ωB97M-V/SMD//B3LYP-D4 predicts that Si-Si oxidation in the SiH(SiH3)2-SiH3 silicon cluster model by H2O2(aq) (no further explicit waters, etchant at 1 mol/L, one-step oxidation) (remark: this method missed its lab check) has a Gibbs energy of activation at 25 °C taken as the largest increase from the reactants or any preceding minimum of 159.4 kJ/mol, a common logarithm of the transition-state theory (TST) rate per bond per second in 1 molar etchant at 25 °C of -15.1 and a per-bond log_10(k_TST/L mol⁻¹ s⁻¹) at 25 °C in the dilute limit of -15.1.
HSE06 on r2SCAN geometries predicts that an O atom (bonded to 2 In and 2 Zn; 3.79 Å from the defect) at an O vacancy holding one H (charge +1; as H on metal; the missing O was bonded to 1 In and 3 Zn; nearest metals Zn at 2.0 Å, Zn at 2.2 Å, In at 2.6 Å, Zn at 2.7 Å and Zn at 3.2 Å) in amorphous indium zinc oxide with an atomic In:Zn ratio of 1:5 (remark: such values missed their lab check; a learned potential made the glass) has a ¹⁷O NMR quadrupolar coupling parameter C_Q of -1.85 MHz.
rev-vdW-DF2 predicts that an acetylacetonate (acac) adlayer on Al/Rh-terminated RhAl(110) (1.01 nm² cell, acac: acetylacetonate) (remark: a lone adsorbate has a lower form) has a work function at a coverage of 1.0 per nm² of 3.92 eV and a mean Bader charge per adsorbate at 1.0 per nm² of -0.97 e.
HSE06 predicts that the Ga–Ga complex (Ga_Si–Ga_Si) in 4H-silicon carbide (space group P6_3mc, #186) (4H polytype, charge -1, spin 1/2, on the hexagonal site of Si and the hexagonal site of Si, about Cs symmetry, nucleus: C with 4 Si at 1.87 to 1.89 Å, 2.99 Å from the atom with the most spin, mean of 2 alike) has an A_iso(¹³C) of 2.82 MHz, a ¹³C anisotropic hyperfine parameter b (A∥ = a + 2b) of 3.11 MHz, a net unpaired spin inside the atomic Voronoi polyhedron of 0.026 electrons, a s-projected spin magnetization within the atom's PAW sphere of 0.001 electrons and a site-projected net spin of p character (PAW sphere) of 0.017 electrons.
HSE06 predicts that the tetragonal polymorph of Hf0.25Zr0.75O2 (P42/nmc) with titanium replacing 6.25% of the host cations (stress-free, one quasi-random Zr23Hf7Ti2O64 cell) (remark: not checked against measurements) has a calculated energy band gap (counting any defect levels) of 5.24 eV.
RPBE on r2SCAN geometries predicts that Hf migration by the vacancy mechanism in W2C (space group P-31m) (on W's site, paired with a vacancy of W) (remark: not checked against measurements) has an Eb(solute–vacancy), with Eb > 0 for attraction of 0.09 eV.
r2SCAN predicts that a Zn atom (bonded to 4 O; 3.95 Å from the defect) at an O vacancy (charge +2; the missing O was bonded to 1 Ga and 2 Zn; nearest metals Zn at 2.2 Å, Zn at 2.3 Å, Ga at 2.7 Å, Ga at 3.1 Å and Zn at 3.3 Å) in amorphous gallium zinc oxide with an atomic Ga:Zn ratio of 1:5 (remark: such values missed their lab check; a learned potential made the glass; includes a lasting rearrangement of the glass) has a ⁶⁷Zn quadrupolar coupling constant C_Q of -26.1 MHz and an asymmetry parameter η of the electric field gradient tensor of 0.87.
ωB97M-V/C-PCM//B3LYP-D4 predicts that the aqueous cleavage of the Si-O bond of Si(C(CH3)3)(OH)2-OSiH3 (a cluster model of a low-k film or a silane's monolayer) by water (3 further explicit waters, in pure water, associative path) (remark: this method missed its lab check; the change with temperature is unreliable) has a per-bond log10 TST rate (rate in s⁻¹) in water alone at T = 80 °C of -7.3 and a per-bond log10 TST rate (rate in s⁻¹) in water alone at T = 160 °C of -5.4.
ωB97M-V/SMD//B3LYP-D4 gives the aqueous cleavage of the Si-O bond of SiF3-OSiF3 (a cluster model of SiO2) by water (helped by H3PO4) (3 further explicit waters, etchant at 1 mol/L, an alternative to the lowest path found, associative path) (remark: this method missed its lab check; rough, as a constrained structure stands in for a saddle; the vibrations don't confirm a saddle) a Gibbs energy of activation at 25 °C taken as the largest increase from the reactants or any preceding minimum of 31.6 kJ/mol.
LAK on r2SCAN geometries predicts that an O atom (bonded to 3 In; 3.68 Å from the defect) at interstitial H (charge +1; as a hydroxyl; nearest metals Zn at 2.4 Å, Zn at 2.5 Å, In at 2.6 Å, Ga at 2.6 Å and Ga at 2.8 Å) in amorphous In-Ga-Zn oxide (In:Ga:Zn = 4:1:1) (remark: such values missed their lab check; a learned potential made the glass) has a ¹⁷O NMR quadrupolar coupling parameter C_Q of 5.47 MHz.
r2SCAN-D4/SMD//B3LYP-D4 gives the Ge(OH)3-SiH3 + CH3C(O)OOH reaction in water (Ge-Si bond oxidation, cluster model of SiGe) (3 further explicit waters, etchant at 1 mol/L, an alternative to the lowest path found, multistep oxidation) (remark: this method missed its lab check; ωB97M-V's barriers for Ge and SiGe are far above those from measured etch rates) a Gibbs energy of activation at 25 °C taken as the largest increase from the reactants or any preceding minimum of 59.8 kJ/mol.
LAK on r2SCAN geometries gives GaSb:S (F-43m, [S] = 1.1×10²¹ cm⁻³, 6.25% of the Sb sublattice) (periodic array of neutral dopants, at the undoped r2SCAN+rVV10 lattice, no spin-orbit coupling) (remark: not checked against measurements) an electron Fermi energy (EF − Ec) from the unperturbed host band structure at the same carrier concentration of 0.571 eV and a density of states at EF with the host bands unperturbed and EF shifted to give the same electron concentration of 6.7e+21 per eV per cm³.